Calculated properties

With LAK, we obtain for C interstitial in a monoclinic ZrO2(010) stack sandwiched between TiN(001) electrodes, with 5.5 more O atoms per nm² (1.3 Å from the outermost atomic plane of the electrode at interface 1, 9.2×10¹³ cm⁻²) (remark: one site in one model; another form of the defect shifts it differently; only its sign was checked against measurements) a shift of the electron barrier (positive if the effective work function rises) of -0.25 eV.

With r2SCAN meta-GGA, we obtain for a vacant O site in a metal–insulator–metal structure of orthorhombic Hf0.5Zr0.5O2 and (111)-oriented TiN electrodes with 5.6 extra O atoms per square nanometer (3.8 Å from the surface atomic plane of the electrode at interface 2, on an orthorhombic Hf0.5Zr0.5O2 site coordinated to 1 Hf and 2 Zr, areal concentration 6.3×10¹³ cm⁻²) (remark: one site in one model; the oxide holds a little charge at the Fermi level; only its sign was checked against measurements) a shift of the electron barrier (positive if the effective work function rises) of 0.02 eV.

Calculations on Cl on O's site in a stack of amorphous HfO2 between Ti3AlC(001) electrodes (1.9 angstrom from the electrode's outer atomic plane at interface no. 1, bonding partners 1 Al and 2 Hf, 7.2×10¹³ per square centimetre) with r2SCAN meta-GGA (remark: one site in one model; includes a wider rearrangement of the stack; the oxide holds a little charge at the Fermi level; only its sign was checked against measurements) yield a shift of the electron barrier (positive if the effective work function rises) of -0.03 eV.

Calculations on O-for-N substitution in the TiN(111)/a-HfO2/TiN(111) stack (excess O: 5.2 nm⁻²) (N = 8.6×10¹³ cm⁻², inside the electrode at 3.6 Å from interface 1, first shell of 6 Ti) with LAK (remark: one site in one model; only its sign was checked against measurements) yield a shift of the electron barrier (positive if the effective work function rises) of -0.01 eV.

With r2SCAN meta-GGA, we obtain for H in place of O in the a-HfO2 stack between W(110) electrodes, with an added 6.2 O/nm² (1.3 angstrom from the electrode's outer atomic plane at interface no. 1, bonding partners 1 Hf and 2 W, 8.8×10¹³ per square centimetre) (remark: one site in one model; only its sign was checked against measurements) a shift of the electron barrier (positive if the effective work function rises) of -0.07 eV.